{"compound": "initially clean asymmetric-dimer Si(100)-p(2×2) with HCl added to a coverage of 6.8 × 10¹⁴ cm⁻²", "system": "recoil ejection of H from the surface, 1.18 nm² slab at 0 K, H launched at 3.861 eV along the outward normal from 1.87 Å below the top atom, 1 bond to substrate Si, single run", "method": "r²SCAN molecular dynamics", "net potential-energy increase ΔEp after 2.1 fs [eV]": 1.20, "net potential-energy increase ΔEp after 4.93 fs [eV]": 2.75, "net potential-energy increase ΔEp after 9.61 fs [eV]": 3.43, "net potential-energy increase ΔEp after 18.1 fs [eV]": 3.57, "net potential-energy increase ΔEp after 29.1 fs [eV]": 3.49, "net potential-energy increase ΔEp after 40.05 fs [eV]": 3.46}
{"compound": "rearranged form of amorphous HfO2 with F, then modified (added HF: 0.8 per nm²)", "system": "recoil ejection of OH from the surface, OH with 2 O-Hf bonds to the surface given 11.13 eV of translational energy straight out along the normal, its O starting 2.52 Å under the highest atom, single run in a 1.19 nm² cell at 0 K", "method": "r²SCAN molecular dynamics", "remark": "a learned potential made the glass", "net potential-energy increase ΔEp after 50.85 fs [eV]": 7.14, "net potential-energy increase ΔEp after 64.22 fs [eV]": 7.64}
{"compound": "H-Ge(100)(2×1) with one Ge-H bond on each dimer atom", "system": "recoil ejection of H from the surface, θ = 25° from the outward normal, φ random over open azimuths, highest atom H bound to the surface by 1 H-Ge bond, ER = 3.262 eV, 1.28 nm² cell, T = 0 K, one trajectory", "method": "r²SCAN molecular dynamics", "net potential-energy increase ΔEp after 2.73 fs [eV]": 1.28, "net potential-energy increase ΔEp after 6.02 fs [eV]": 2.41, "net potential-energy increase ΔEp after 12.08 fs [eV]": 2.91}
{"compound": "structurally rearranged model of a-Si3N4 with F and NH species", "system": "one impact of a neutral 50 eV Ar atom, projectile launched perpendicular to the surface, aimed to miss hydrogen 1.0 Å deep by 0.33 Å and nitrogen 1.8 Å deep by 0.78 Å, 0 K substrate, depths taken from the highest host atom, negative above it", "method": "r²SCAN molecular dynamics", "remark": "one trajectory, not a mean; a learned potential made the glass", "net potential-energy increase ΔEp after 24 fs [eV]": 14.82, "net potential-energy increase ΔEp after 30.1 fs [eV]": 16.32, "net potential-energy increase ΔEp after 44.2 fs [eV]": 24.68, "net potential-energy increase ΔEp after 77.4 fs [eV]": 25.68, "net potential-energy increase ΔEp after 198.6 fs [eV]": 22.74, "net potential-energy increase ΔEp after 279.6 fs [eV]": 17.41}
{"compound": "aluminum (111) (clean starting surface, added fluorine coverage 7.3 nm⁻²)", "system": "recoil ejection of AlF from the surface, 5.364 eV outward recoil normal to the surface applied to all of AlF including shared ligands, one trajectory, 7 Al-Al and 1 F-Al bonds to the surface, Al 4.69 Å below the highest atom, A = 0.83 nm², T = 0 K", "method": "r²SCAN molecular dynamics", "net potential-energy increase ΔEp after 12.7 fs [eV]": 0.66, "net potential-energy increase ΔEp after 23.1 fs [eV]": 1.37, "net potential-energy increase ΔEp after 37.01 fs [eV]": 2.11, "net potential-energy increase ΔEp after 53.89 fs [eV]": 2.80, "net potential-energy increase ΔEp after 74.13 fs [eV]": 3.37, "net potential-energy increase ΔEp after 97.78 fs [eV]": 3.77}
{"compound": "F-bearing amorphous Al2O3, rearranged", "system": "one impact of a neutral 25 eV Ar atom, normal incidence, aimed at a point 0.1 Å from the middle of the widest gap between the top atoms, trajectory passing 0.39 Å from Al 1.4 Å below the top and 1.55 Å from O 0.9 Å below the top, slab at 0 K, depth measured down from the host's highest atom, negative above it", "method": "r²SCAN molecular dynamics", "remark": "one trajectory, not a mean; a learned potential made the glass", "net potential-energy increase ΔEp after 1.2 fs [eV]": -0.03, "net potential-energy increase ΔEp after 7.1 fs [eV]": -0.02, "net potential-energy increase ΔEp after 13 fs [eV]": 0.42, "net potential-energy increase ΔEp after 19 fs [eV]": 3.29, "net potential-energy increase ΔEp after 25.2 fs [eV]": 13.52, "net potential-energy increase ΔEp after 28.2 fs [eV]": 13.39}
{"compound": "Si0.5Ge0.5(100)-(2×1), with one H on each dimer atom, then modified (added HF: 3.3 per nm²)", "system": "recoil ejection of F from the surface, kick along the outward normal to the F atom, which has 1 F-Si bond to the surface and is outermost, 1.22 nm² cell at 0 K, one trajectory after a recoil of 8.195 eV", "method": "r²SCAN molecular dynamics", "net potential-energy increase ΔEp after 76.06 fs [eV]": 6.75}
{"compound": "molybdenum (110) (clean starting surface, added bromine coverage 4.8 nm⁻²)", "system": "recoil ejection of MoBr from the surface, 9.63 eV outward recoil normal to the surface applied to all of MoBr including shared ligands, one trajectory, 10 Mo-Mo and 2 Br-Mo bonds to the surface, Mo 2.13 Å below the highest atom, A = 0.84 nm², T = 0 K", "method": "r²SCAN molecular dynamics", "net potential-energy increase ΔEp after 171.67 fs [eV]": 7.60, "net potential-energy increase ΔEp after 231.67 fs [eV]": 8.20, "net potential-energy increase ΔEp after 327.67 fs [eV]": 8.13}
{"compound": "clean Cu(111)", "system": "one impact of a neutral 25 eV F atom, normally incident, aimed 0.71 Å from one top-layer Cu atom and 1.90 Å from another, substrate temperature 0 K, depths relative to the highest substrate atom, negative above it", "method": "r²SCAN molecular dynamics", "remark": "one trajectory, not a mean", "net potential-energy increase ΔEp after 123.2 fs [eV]": 11.49, "net potential-energy increase ΔEp after 499.8 fs [eV]": 4.42}
{"compound": "clean TiN(100) surface", "system": "one impact of a neutral 15 eV Ar atom, θ = 0°, impact parameters 1.08 Å to the topmost N and 1.12 Å to Ti 0.2 Å below the top, T = 0 K, depth z positive into the slab from the highest host atom, z < 0 above it", "method": "r²SCAN molecular dynamics", "remark": "one trajectory, not a mean", "net potential-energy increase ΔEp after 61.5 fs [eV]": 9.94, "net potential-energy increase ΔEp after 81.2 fs [eV]": 8.22, "net potential-energy increase ΔEp after 98 fs [eV]": 5.61, "net potential-energy increase ΔEp after 112 fs [eV]": 4.72, "net potential-energy increase ΔEp after 126.1 fs [eV]": 4.66, "net potential-energy increase ΔEp after 140.1 fs [eV]": 4.61}
{"compound": "bare W(110)", "system": "one impact of a neutral 35 eV Ar atom, incident along the normal, aimed at a point 0.1 Å from the middle of the widest gap between the top atoms, on a line that passes 1.57 Å from W at the top and 1.73 Å from W at the top, slab at 0 K, depths below the host's highest atom, negative above it", "method": "r²SCAN molecular dynamics", "remark": "one trajectory, not a mean", "net potential-energy increase ΔEp after 1 fs [eV]": -0.02, "net potential-energy increase ΔEp after 6 fs [eV]": 0.05, "net potential-energy increase ΔEp after 11 fs [eV]": 0.49, "net potential-energy increase ΔEp after 16.1 fs [eV]": 1.89, "net potential-energy increase ΔEp after 21.3 fs [eV]": 5.66, "net potential-energy increase ΔEp after 27.2 fs [eV]": 16.16}
{"compound": "α-cristobalite SiO2(101) bearing 4.9 single silanols per nm² plus 2.5 added HCl per nm²", "system": "one impact of a neutral 50 eV Ar atom, incident along the normal, aimed at a point 0.1 Å from the highest Si atom, on a line that passes 1.16 Å from H 0.5 Å above the top and 0.81 Å from O 0.1 Å below the top, slab at 0 K, depths below the host's highest atom, negative above it", "method": "r²SCAN molecular dynamics", "remark": "one trajectory, not a mean", "net potential-energy increase ΔEp after 0.8 fs [eV]": -0.01, "net potential-energy increase ΔEp after 5 fs [eV]": 0.02, "net potential-energy increase ΔEp after 9.2 fs [eV]": 0.25, "net potential-energy increase ΔEp after 13.4 fs [eV]": 1.73, "net potential-energy increase ΔEp after 17.6 fs [eV]": 8.01, "net potential-energy increase ΔEp after 20.3 fs [eV]": 12.18}